{"formula": "AlB5As6", "sg": "No. 6", "case": "(100)-plane biaxial strain: +3%, cell clamped out of plane", "xc": "rev-vdW-DF2", "nearest-neighbor distance averaged over all atoms [Å]": 2.148, "minimum distance from As to its nearest neighbors [Å]": 2.071, "first-shell As bond distance (max.) [Å]": 2.437}
{"formula": "Pd6GeSi2", "sg": "No. 189", "xc": "MACE-MPA-0 (machine-learned potential)", "bulk modulus B_0 [GPa]": 166}
{"formula": "WGeSi", "sg": "No. 107", "xc": "PBE", "bulk modulus B_0 [GPa]": 194}
{"formula": "Sc5InAlN7", "sg": "No. 8", "xc": "PET-OMat-S (machine-learned potential)", "remark": "without LO-TO splitting", "top zone-centre optical mode [cm⁻¹]": 642}